First-principles data

strontium vanadium oxide (SrV3O8) (C2/m) by r2SCAN+U → compression modulus 60 GPa
CaPd6Au6 (Immm) by DFT-r2SCAN → absorption cross section per particle volume (C_abs/V) for a small sphere immersed in water, 400 to 700 nm 21 μm²/μm³, absorption cross section per particle volume (C_abs/V) for a small sphere immersed in water, 700 to 1350 nm 5.8 μm²/μm³
magnesium indium chromium sulfide (Mg2InCr3S8) (R-3m) by DFT-r2SCAN → in-plane (ab) electron effective mass 0.81 m₀, c-axis electron effective mass 30 m₀
SrYCu2 intermetallic (P4/mmm) by DFT-r2SCAN → V_zz at the Cu nucleus -2.60 ×10²¹ V/m², EFG asymmetry (Cu) 0.00, modulus of the copper nuclear quadrupole coupling e²Qq/h 13.8 MHz, highest ν_NQR(Cu) 6.91 MHz
Mn5Co intermetallic (Cmmm) by DFT-r2SCAN → largest sphere-integrated spin magnetic moment 3.62 Bohr magnetons
Ca4Au9Al13 (P-6m2) by DFT-r2SCAN → reflectivity for light of wavelength 450 nm 48 %, reflectivity for light of wavelength 550 nm 54 %, reflectivity for light of wavelength 633 nm 70 %, reflectivity for light of wavelength 650 nm 71 %
silver chromium plutonium oxide (AgCrPuO6) (P-31c) by DFT-r2SCAN → minimum chromium–oxygen bond distance d_min 1.92 Å, minimum plutonium–oxygen bond distance d_min 2.02 Å, minimum silver–oxygen bond distance d_min 2.33 Å
CsRb2PaCl8 (P2/m) by r2SCAN+rVV10 → avg. Bader vol. (Cs) 39.9 Å³, avg. Bader vol. (Rb) 29.2 Å³, avg. Bader vol. (Pa) 17.6 Å³, avg. Bader vol. (Cl) 34.9 Å³
Ti5Pd6Sn intermetallic (Immm) by DFT-r2SCAN → minimum titanium–palladium bond distance d_min 2.69 Å, minimum palladium–tin bond distance d_min 2.81 Å
cesium plutonium chloride (Cs3Pu2Cl9) (R-3c) by r2SCAN+U → magnetic moment per atom 0.7 μB/atom
Ba6RhIn2 intermetallic (P2_1/c) by DFT-r2SCAN → elastic constant C46 0.4 GPa
Sc4GaCBi (Cmcm) by DFT-r2SCAN → ρλ along the worst axis 222 ×10⁻¹⁶ Ω m²